Calculated properties

Compound	Case	Theory	Remark	Result
the aqueous cleavage of the Ge-Si bond of GeH(GeH3)2-SiH3 (a cluster model of SiGe) by F⁻	3 further explicit waters, etchant at 1 mol/L, direct path with no adduct	ωB97M-V/SMD//B3LYP-D4	this method missed its lab check	complexation free energy at 25 °C (reactant complex minus separated reactants) 31.7 kJ mol⁻¹; Gibbs energy of the first intermediate relative to the separated reactants (with the bond broken and a new group on the center, 25 °C) 164.2 kJ/mol; G<sub>rel</sub> of intermediate 2 after bond scission and attachment of a new group to the center (25 °C, reference: separated reactants) 165.3 kJ mol⁻¹; Gibbs free energy of TS3 (H transfer) relative to the separated reactants at 25 °C 174.5 kJ mol⁻¹; ΔG(separated reactants → product complex) at 25 °C 60.2 kJ mol⁻¹
aqueous cleavage of the Si-O bond of SiF2-O in the ring SiF2O(SiH2O)2 (a cluster model of strained SiO2) by water (helped by H3PO4)	3 additional explicit H₂O, etchant at 1 mol L⁻¹, associative reaction path	ωB97M-V/SMD//B3LYP-D4	this method missed its lab check	complexation free energy at 25 °C (reactant complex minus separated reactants) 19.7 kJ mol⁻¹; ΔG‡(TS1) vs. separated reactants (Si–O formation, 25 °C) 49.9 kJ mol⁻¹; G(first intermediate, adduct) − G(separated reactants) at 25 °C 37.9 kJ mol⁻¹; relative free energy at 25 °C of the adduct formed as the second intermediate, with the sum of the isolated reactants set to zero 43.5 kJ mol⁻¹; ΔG(separated reactants → product complex) at 25 °C 11.2 kJ mol⁻¹
aqueous cleavage of the Si-O bond of Si(OH)-O at a corner of the prism Si6O9, on the edge between its two triangles, whose other corners bear H (a cluster model of SiO2) by F⁻	3 additional explicit H₂O, etchant at 1 mol L⁻¹, associative reaction path	LC-ωPBE-D3(BJ)/SMD//B3LYP-D4	this method missed its lab check	complexation free energy at 25 °C (reactant complex minus separated reactants) 17.0 kJ mol⁻¹; ΔG‡(TS1) vs. separated reactants (Si–F formation, 25 °C) 46.2 kJ mol⁻¹; ΔG of the adduct intermediate with respect to the separate reactants at 25 °C 21.6 kJ mol⁻¹; ΔG of TS2 vs. separated reactants (Si–O cleavage, 25 °C) 71.7 kJ mol⁻¹; ΔG(separated reactants → product complex) at 25 °C 26.6 kJ mol⁻¹
the aqueous cleavage of the Ge-Ge bond of Ge(GeH3)2(OH)-GeH3 (a cluster model of germanium) by HF2⁻	3 further explicit waters, etchant at 1 mol/L, direct path with no adduct	ωB97M-V/C-PCM//B3LYP-D4	this method missed its lab check	complexation free energy at 25 °C (reactant complex minus separated reactants) 25.1 kJ mol⁻¹; G<sub>rel</sub> of the first TS (Ge-F forming, Ge-Ge breaking) at 25 °C, referenced to the free reactants 116.9 kJ mol⁻¹; Gibbs free energy of the intermediate (bond cleaved, new group on the central atom) relative to the separated reactants at 25 °C 114.1 kJ mol⁻¹; Gibbs free energy of TS2 (3 H transfers) relative to the separated reactants at 25 °C 134.0 kJ mol⁻¹; ΔG(separated reactants → product complex) at 25 °C 30.7 kJ mol⁻¹
the aqueous cleavage of the Ti-O bond of Ti(OH)3-OSi(OH)3 (a cluster model of a silicate of Ti) by H2O2 (keeping its O-O bond)	3 further explicit waters, etchant at 1 mol/L, a path on which the metal first binds the new group	PBE0-D3(BJ)/SMD//B3LYP-D4	this method missed its lab check; includes the metal's uptake of water; the metal may hold too few waters; forms with a further bridge, which can be much lower, were left out	complexation free energy at 25 °C (reactant complex minus separated reactants) 2.3 kJ mol⁻¹; ΔG‡(TS1) vs. separated reactants (Ti–O formation, 25 °C) 47.0 kJ mol⁻¹; ΔG(INT) relative to isolated reactants (bond unbroken, new metal-bound group other than H₂O, T = 25 °C) 43.0 kJ mol⁻¹; ΔG of TS2 vs. separated reactants (Ti–O cleavage, 25 °C) 45.0 kJ mol⁻¹; ΔG(separated reactants → product complex) at 25 °C -5.4 kJ mol⁻¹
breaking of the Si-N bond in a cluster model of SiCN, Si(CH<sub>3</sub>)(NH<sub>2</sub>)<sub>2</sub>-NHSiH<sub>3</sub>, on reaction with HF in the aqueous phase	3 additional explicit H₂O, etchant at 1 mol L⁻¹, associative reaction path	PBE0-D3(BJ)/SMD//B3LYP-D4	this method missed its lab check	complexation free energy at 25 °C (reactant complex minus separated reactants) -6.1 kJ mol⁻¹; ΔG‡(TS1) vs. separated reactants (Si–O formation, 25 °C) 26.1 kJ mol⁻¹; G(first intermediate, adduct) − G(separated reactants) at 25 °C -1.8 kJ mol⁻¹; Gibbs free energy of TS2 (2 H transfers) relative to the separated reactants at 25 °C 10.3 kJ mol⁻¹; relative free energy at 25 °C of the adduct formed as the second intermediate, with the sum of the isolated reactants set to zero -2.3 kJ mol⁻¹; ΔG(separated reactants → TS3) at 25 °C with 2 H transfers in TS3 -5.4 kJ mol⁻¹
Zn–O cleavage by HCl(aq) in Zn(OH)(H<sub>2</sub>O)<sub>2</sub>–OIn(OH)<sub>2</sub>(H<sub>2</sub>O) (In, Ga, Zn or Sn oxide model cluster, e.g. for IGZO or ITO)	pathway with the new ligand coordinating to the metal first, 3 additional explicit waters, preformed etchant complex at 1 mol/L	PBE0-D3(BJ)/SMD//B3LYP-D4	this method missed its lab check; includes the metal's uptake of water; the metal may hold too few waters; forms with a further bridge, which can be much lower, were left out	complexation free energy at 25 °C (reactant complex minus separated reactants) -59.8 kJ mol⁻¹; ΔG‡(TS1) vs. separated reactants (Zn–Cl formation, 25 °C) -49.4 kJ mol⁻¹; ΔG(INT) relative to isolated reactants (bond unbroken, new metal-bound group other than H₂O, T = 25 °C) -82.5 kJ mol⁻¹; ΔG of TS2 vs. separated reactants (Zn–O cleavage, 25 °C) -50.9 kJ mol⁻¹; ΔG(separated reactants → product complex) at 25 °C -77.8 kJ mol⁻¹
the aqueous cleavage of the Si-O bond of SiH2(OSiH3)-OSiH3 (a cluster model of hydrogen silsesquioxane) by H3PO4	3 further explicit waters, etchant at 1 mol/L, associative path	PBE0-D3(BJ)/SMD//B3LYP-D4	this method missed its lab check	complexation free energy at 25 °C (reactant complex minus separated reactants) 28.5 kJ mol⁻¹; ΔG‡(TS1) vs. separated reactants (Si–O formation, 25 °C) 64.1 kJ mol⁻¹; G(first intermediate, adduct) − G(separated reactants) at 25 °C 59.8 kJ mol⁻¹; Gibbs free energy of the second transition state (H transfer) relative to the separated reactants at 25 °C 61.9 kJ mol⁻¹; relative free energy at 25 °C of the adduct formed as the second intermediate, with the sum of the isolated reactants set to zero 60.4 kJ mol⁻¹; ΔG(separated reactants → product complex) at 25 °C 32.6 kJ mol⁻¹